{"compound": "monoclinic HfO2", "space_group": "P21/c", "system": "Sc_Hf-H_i, charge +1, spin 1/2, about C1 symmetry, nucleus: Sc with 7 O at 2.10 to 2.27 Å and 1 H at 2.27 Å, part of the defect, 2.27 Å from the atom with the most spin", "method": "r2SCAN on HSE06 geometries", "spin-up minus spin-down electron count in the atom's Voronoi cell [electrons]": -0.010}
{"compound": "hydroxylated α-Al2O3(0001), with 5.1 terminal OH and 5.1 bridging OH per nm²", "system": "reaction O-H* + WF6 → O-WF5* + HF (first ligand exchange), 1.37 nm² surface cell", "method": "transition-state theory on RPBE//r2SCAN+rVV10", "remark": "r2SCAN+rVV10 missed its lab check on barriers; a lower path may exist", "log10 of the reaction rate per free site (s⁻¹) from the gas phase at 1 Torr and 100 °C": -12.2, "log10 of the reaction rate per free site (s⁻¹) from the gas phase at 1 Torr and 200 °C": -9.5, "log10 of the reaction rate per free site (s⁻¹) from the gas phase at 1 Torr and 300 °C": -7.7, "log10 of the reaction rate per free site (s⁻¹) from the gas phase at 1 Torr and 400 °C": -6.4}
{"compound": "GaN", "system": "Li_Ga-Be_i, charge +1, spin 1/2, about Cs symmetry, nucleus: Ga with 4 N at 1.94 to 1.95 Å, 3.49 Å from the atom with the most spin", "method": "HSE06", "remark": "the isotropic part lacks core polarization", "principal value of A(⁶⁹Ga) closest to zero [MHz]": -10.7, "intermediate-magnitude principal value of the ⁶⁹Ga hyperfine tensor [MHz]": -12.0, "principal value of A(⁶⁹Ga) with the greatest magnitude [MHz]": -12.2}
{"compound": "GaAs", "system": "S_As-Si_As, charge 0, atom: S with 4 Ga at 2.46 to 2.54 Å, part of the defect", "method": "r2SCAN ΔSCF", "remark": "such values missed their lab check, which had only other elements; one k-point can split like atoms by about 0.3 eV", "S 2p BE shift referenced to the sulfur-on-arsenic defect with charge +1 [eV]": -0.28, "initial-state contribution to the S 2p core-level shift relative to substitutional S on the As site in charge state +1 [eV]": -0.28, "core-hole screening contribution to the S 2p binding-energy shift with respect to substitutional S_As with charge +1 [eV]": 0.00}
{"compound": "Aurivillius-phase SrBi2Ta2O9", "space_group": "Cmc21", "system": "N_O, 8b site, CN = 1 (Ta), d_avg = 1.89 Å", "method": "r2SCAN with HSE06 band edges", "remark": "the host's gap is unsure; this method missed its lab check", "E(-/3+) - E_VBM [eV]": 1.89, "E_CBM - E(-/3+) [eV]": 1.88}
{"compound": "amorphous SiO2 with 4.1 OH per nm²", "system": "reaction O-H* + O-Ga(OH)2* → (O)2Ga(OH)* + H2O (condensation; following O-H* + GaMe3 → O-GaMe2* + CH4 and then O-GaMe2* + H2O → O-GaMe(OH)* + CH4 and then O-GaMe(OH)* + H2O → O-Ga(OH)2* + CH4; the grafted Ga is bonded to one O and one OH of the surface), 1.45 nm² cell", "method": "r2SCAN+rVV10", "remark": "not checked against measurements; one patch of a glass that a learned potential made", "activation energy Ea [eV]": 0.40, "reverse activation barrier Ea,r with respect to the adsorbed products [eV]": 0.75, "overall ΔE‡ including the desorption step (greatest rise from any state to any that follows it) [eV]": 1.08}
{"compound": "amorphous Ga-Zn oxide (Ga:Zn = 1:5)", "system": "Ga atom (bonded to 4 O at 1.84 to 1.89 Å), defect-free, quenched sample 4", "method": "r2SCAN with semicore states", "remark": "such values missed their lab check; a learned potential made the glass", "⁷¹Ga C_Q [MHz]": 12.0}
{"compound": "ZrSiO4", "space_group": "I41/amd", "system": "F_O-Y_Zr, charge +1, spin 1/2, about C1 symmetry, nucleus: Zr with 8 O at 2.07 to 2.31 Å, 2.2 Å from the atom with the most spin", "method": "HSE06", "remark": "the isotropic part is numerically unsure by about 3 MHz; the isotropic part lacks core polarization", "a_iso(⁹¹Zr) [MHz]": 11.3}
{"compound": "amorphous HfO2 between Ti3AlC(001) electrodes", "system": "Hf atom (bonded to 1 N at 2.04 Å and 5 O at 2.06 to 2.39 Å; bonded to the added N; 2.8 Å into the amorphous HfO2 from the electrode's outer plane) at N on O's site (1.6 Å into the amorphous HfO2 from the electrode's outer plane) in a stack", "method": "r2SCAN ΔSCF", "remark": "atoms' shifts narrowly missed their lab check; one small model of the interface; the stack's own moments are left out; the oxide's binding energies are probably too high", "Hf 4f XPS binding energy difference (solid vs. Fermi level minus gas-phase HfF4 vs. vacuum level) [eV]": -8.67}
{"compound": "one hydrogen atom introduced into the amorphous Ta75Si25 structure", "system": "before zero-point correction, for one supercell, atom in its lowest-energy position 1.96 Å, 1.97 Å, 1.98 Å and 2.09 Å from four nearby Ta atoms", "method": "r2SCAN", "remark": "this method missed its lab check on diffusion barriers; a learned potential made the glass", "energy of solution per solute atom at the most favorable site with respect to gas-phase H2 [eV]": -0.50}
{"compound": "one argon atom introduced into the amorphous WN structure", "system": "in one cell, at the highest saddle of the easiest endless path, with nearby atoms W 2.22, N 2.35, N 2.41, W 2.47, N 2.54 Å away, without zero-point energy", "method": "PBEsol on rescaled r2SCAN geometries", "remark": "not checked against measurements; for H in metallic glasses such barriers are mostly above the measured ones; a learned potential made the glass", "activation energy for permeation per atom, referenced to gaseous Ar [eV]": 8.98}
{"compound": "zinc-blende InP", "space_group": "F-43m", "system": "In on P's site, net spin 2 μB at charge +2 and 3 μB at charge +1", "method": "r2SCAN", "remark": "the spin is unsure; this method missed its lab check", "E(+/2+) - E_VBM [eV]": 0.00, "E_CBM - E(+/2+) [eV]": 1.03}